PbSnS3 (R3m), +1.6% biaxial strain in the (0001) plane | rev-vdW-DF2 | total energy per atom referenced to zero strain 2.409 meV/atom | half-trace of the in-plane stress tensor (compression negative) 0.966 GPa
zincblende SnSb | DFT-r2SCAN (remark: doubtful) | energy relative to the P6/mmm phase 73.14 meV/atom